Computed values

amorphous InGaZnO4 (cooled at 3 K/ps), O atom (bonded to 1 In, 1 Ga and 1 Zn; to 1 In, 1 Ga and 2 Zn without the defect; 3.39 Å from the defect) at an O vacancy (charge 0; the missing O was bonded to 1 In, 1 Ga and 2 Zn; nearest metals Zn at 1.7 Å, Ga at 1.8 Å, Zn at 2.3 Å, In at 2.4 Å and Zn at 2.9 Å) by HSE06 on r²SCAN geometries (remark: such values missed their lab check; a learned potential made the glass) => ¹⁷O C_Q 4.74 MHz